Calculations on Ag2ZnAl2 [C2/c] with r2SCAN yield a field gradient Vzz (Al) of 1.08 ×10²¹ V/m², a field gradient's asymmetry (Al) of 0.95, a quadrupole coupling size (Al) of 3.83 MHz and a highest NQR line (Al) of 1.02 MHz.

With r2SCAN, we obtain for La2Ga3Ge [Fmmm] a field gradient Vzz (Ge) of -5.62 ×10²¹ V/m², a field gradient's asymmetry (Ge) of 0.06, a quadrupole coupling size (Ge) of 26.6 MHz and a highest NQR line (Ge) of 4.43 MHz.

With r2SCAN, we obtain for Mn5Rh6Si [Immm] a field gradient Vzz (Si) of 0.24 ×10²¹ V/m² and a field gradient's asymmetry (Si) of 0.72.

Calculations on Ag2NiVSe4 [P-42m] with r2SCAN+rVV10 yield a field gradient Vzz (Ag) of -5.14 ×10²¹ V/m², a field gradient's asymmetry (Ag) of 0.80, a field gradient Vzz (Ni) of -13.9 ×10²¹ V/m², a field gradient's asymmetry (Ni) of 0.29, a quadrupole coupling size (Ni) of 54.3 MHz and a highest NQR line (Ni) of 27.5 MHz.